CsRh₂As₂ in I4/mmm, no. 139, (101) facet, film thickness 7.7 Å by r²SCAN -> electron work function 3.87 eV
Ti₈MnFe₅Pd₂ in I4/mmm, no. 139 by BEEF-vdW -> near-Fermi-level density of states (DOS, window half-width ≈ 0.4 eV) 0.790 states/eV per atom, spin polarization ratio near the Fermi energy 7.64 %, max. atomic spin moment ms 0.368 μ_B
NbSnTe₂SSe in Pm, no. 6 by PBEsol+DMFT -> largest persistent d-electron local moment in the paramagnet 0.161 μ_B, largest equal-time local magnetic moment of any d shell 1.729 μ_B, quasiparticle mass renormalisation 1.086
ZrPtSe2Te2 in P-3m1, V substituting for Pt, 1 in 4 by r2SCAN+rVV10 -> near-Fermi-level density of states (DOS, window half-width ≈ 0.4 eV) 0.291 states/eV per atom, spin polarization ratio near the Fermi energy 13.13 %, total spin moment ms of the cell 1.138 μ_B, max. atomic spin moment ms 1.628 μ_B
PbSnRu₂O₆ in R3, no. 146, neutral V_Ru (site 1 of 2), supercell size: 30 atoms by r²SCAN -> average outward displacement of the defect's nearest neighbors 0.187 Å
W₂VMoS₂Te₅Se in P1, no. 1 by SG4 -> near-Fermi-level density of states (DOS, window half-width ≈ 0.4 eV) 0.444 states/eV per atom
Ta₂MnSe₄ in P-1, no. 2, W_Mn, 1 of 4 replaced by GGA-PBEsol -> near-Fermi-level density of states (DOS, window half-width ≈ 0.4 eV) 0.434 states/eV per atom, spin polarization ratio near the Fermi energy -2.02 %, total spin moment ms of the cell 3.415 μ_B, max. atomic spin moment ms 3.844 μ_B
MgScGa in P31m, no. 157, neutral V_Mg, supercell size: 27 atoms by r²SCAN -> average outward displacement of the defect's nearest neighbors -0.066 Å, maximum displacement of a host atom from its unrelaxed position 0.200 Å
HfFe₆Ge₄Si₂ in P6/mmm, no. 191, Zn_Fe, 1 of 18 replaced by PBEsol+DMFT -> largest persistent d-electron local moment in the paramagnet 1.271 μ_B, largest equal-time local magnetic moment of any d shell 2.023 μ_B
SnGe₁₂Si₃ in P3m1, no. 156, neutral V_Si (site 3 of 3), supercell size: 64 atoms by r²SCAN -> calculated ε(lowest unoccupied) − ε(highest occupied) 0.000 eV
triclinic bismuth niobate, Si_O (site 6 of 8), 1 of 16 replaced by r²SCAN -> ΔE_sub 7.03 eV
Mn₂Fe₅Al in I4/mmm, no. 139, (100) facet, film thickness 7.7 Å by MACE-MPA-0 (machine-learned potential) -> surface energy per unit area 2.35 J/m²
NaLi₅O₆ in R32, no. 155 by optB88-vdW (remark: doubtful: the cell and its end members may not have kept one structure) -> E_mix (ref. LiO and NaO, both P-6m2) 54.88 meV/atom
Ti2WRu in P4/mmm, Pd substituting for Ru, 10% Pd by r²SCAN -> near-Fermi-level density of states (DOS, window half-width ≈ 0.4 eV) 0.739 states/eV per atom
Cd₄S₃Te in Cm, no. 8, (010) facet, film thickness 4.2 Å by BLYP -> calculated smallest direct gap 2.545 eV
Al₈C₃N₄ in R-3m, no. 166 by optPBE-vdW -> near-Fermi-level density of states (DOS, window half-width ≈ 0.4 eV) 0.091 states/eV per atom